Lu<sub>2</sub>O<sub>6</sub>W [P2/c]; Boltzmann equation in r2SCAN; ratio of coherence conductivity κ<sub>c</sub> to total lattice thermal conductivity κ<sub>L</sub> at 300 K (BTE with the r2SCAN functional): 10.00 %; ratio of largest to smallest principal lattice thermal conductivity at 300 K from the phonon Boltzmann equation at the r²SCAN level: 1.30; lattice thermal conductivity along the least conductive direction at 300 K (r2SCAN): 4.38 W/m-K; ⟨Γ/ω⟩ (phonon BTE, r2SCAN, 300 K): 2.00 %; orientation-averaged phonon thermal conductivity at 300 K from r²SCAN Boltzmann transport calculations: 5.10 W/m-K
BaSrMgP2 [Cmc21]; Boltzmann equation in r2SCAN+rVV10; ratio of coherence conductivity κ<sub>c</sub> to total lattice thermal conductivity κ<sub>L</sub> at 300 K (BTE with the r2SCAN functional): 4.03 %; ratio of largest to smallest principal lattice thermal conductivity at 300 K from the phonon Boltzmann equation at the r²SCAN level: 2.35; 300 K lattice thermal conductivity (LTC) in the lowest-κ direction from r2SCAN Boltzmann transport calculations: 1.67 W/m-K; ⟨Γ/ω⟩ (phonon BTE, r2SCAN, 300 K): 1.65 %; orientation-averaged phonon thermal conductivity at 300 K from r²SCAN Boltzmann transport calculations: 2.83 W/m-K
ordered Hf<sub>0.75</sub>Zr<sub>0.25</sub>O<sub>2</sub> [P1]; Boltzmann equation in r2SCAN; ratio of coherence conductivity κ<sub>c</sub> to total lattice thermal conductivity κ<sub>L</sub> at 300 K (BTE with the r2SCAN functional): 4.00 %; ratio of largest to smallest principal lattice thermal conductivity at 300 K from the phonon Boltzmann equation at the r²SCAN level: 1.18; 300 K lattice thermal conductivity (LTC) in the lowest-κ direction from r2SCAN Boltzmann transport calculations: 8.56 W/m-K; ⟨Γ/ω⟩ (phonon BTE, r2SCAN, 300 K): 1.80 %; orientation-averaged phonon thermal conductivity at 300 K from r²SCAN Boltzmann transport calculations: 9.36 W/m-K; average lattice thermal conductivity at 300 K for a grain size of 20 nm (r2SCAN): 3.76 W/m-K
LaN<sub>3</sub>Ta [P2<sub>1</sub>/c]; Boltzmann equation in r2SCAN; ratio of coherence conductivity κ<sub>c</sub> to total lattice thermal conductivity κ<sub>L</sub> at 300 K (BTE with the r2SCAN functional): 6.95 %; ratio of largest to smallest principal lattice thermal conductivity at 300 K from the phonon Boltzmann equation at the r²SCAN level: 1.46; 300 K lattice thermal conductivity (LTC) in the lowest-κ direction from r2SCAN Boltzmann transport calculations: 4.65 W/m-K; ⟨Γ/ω⟩ (phonon BTE, r2SCAN, 300 K): 1.59 %; orientation-averaged phonon thermal conductivity at 300 K from r²SCAN Boltzmann transport calculations: 5.37 W/m-K
GaKSb<sub>4</sub> [Pnma]; Boltzmann equation in r2SCAN+rVV10; ratio of coherence conductivity κ<sub>c</sub> to total lattice thermal conductivity κ<sub>L</sub> at 300 K (BTE with the r2SCAN functional): 4.58 %; ratio of largest to smallest principal lattice thermal conductivity at 300 K from the phonon Boltzmann equation at the r²SCAN level: 4.58; 300 K lattice thermal conductivity (LTC) in the lowest-κ direction from r2SCAN Boltzmann transport calculations: 0.73 W/m-K; ⟨Γ/ω⟩ (phonon BTE, r2SCAN, 300 K): 1.47 %; orientation-averaged phonon thermal conductivity at 300 K from r²SCAN Boltzmann transport calculations: 1.63 W/m-K
MgZn2S3 [Cmc21]; Boltzmann equation in r2SCAN+rVV10; ratio of coherence conductivity κ<sub>c</sub> to total lattice thermal conductivity κ<sub>L</sub> at 300 K (BTE with the r2SCAN functional): 0.94 %; ratio of largest to smallest principal lattice thermal conductivity at 300 K from the phonon Boltzmann equation at the r²SCAN level: 1.17; 300 K lattice thermal conductivity (LTC) in the lowest-κ direction from r2SCAN Boltzmann transport calculations: 14.56 W/m-K; ⟨Γ/ω⟩ (phonon BTE, r2SCAN, 300 K): 1.35 %; orientation-averaged phonon thermal conductivity at 300 K from r²SCAN Boltzmann transport calculations: 15.70 W/m-K
SSi [Cmc2<sub>1</sub>]; Boltzmann equation in r2SCAN+rVV10; ratio of coherence conductivity κ<sub>c</sub> to total lattice thermal conductivity κ<sub>L</sub> at 300 K (BTE with the r2SCAN functional): 0.87 %; ratio of largest to smallest principal lattice thermal conductivity at 300 K from the phonon Boltzmann equation at the r²SCAN level: 15.89; 300 K lattice thermal conductivity (LTC) in the lowest-κ direction from r2SCAN Boltzmann transport calculations: 1.32 W/m-K; ⟨Γ/ω⟩ (phonon BTE, r2SCAN, 300 K): 1.82 %; orientation-averaged phonon thermal conductivity at 300 K from r²SCAN Boltzmann transport calculations: 13.15 W/m-K
Ba<sub>3</sub>Co<sub>2</sub>O<sub>9</sub> [R-3c]; Boltzmann equation in r2SCAN; ratio of coherence conductivity κ<sub>c</sub> to total lattice thermal conductivity κ<sub>L</sub> at 300 K (BTE with the r2SCAN functional): 7.97 %; ⟨Γ/ω⟩ (phonon BTE, r2SCAN, 300 K): 2.23 %